Computed values

GGA-PBEsol predicts that Zn4Cd3Te7 (R3m, rhombohedral) (remark: without LO-TO splitting) has a top zone-centre optical mode of 195 cm-1.
r²SCAN predicts that VRb2Cl3F (Immm, orthorhombic) (remark: not the ground state; without LO-TO splitting) has a top zone-centre optical mode of 359 cm-1.
rVV10 gives Hf2TaSe4Te2 (P3m1) (-0.5% uniaxial strain along [1-100]) (remark: without LO-TO splitting) a top zone-centre optical mode of 219 cm-1.
PET-OMat-S (machine-learned potential) predicts that CsRbZn2Bi2 (P-3m1) (remark: without LO-TO splitting) has a top zone-centre optical mode of 147 cm-1.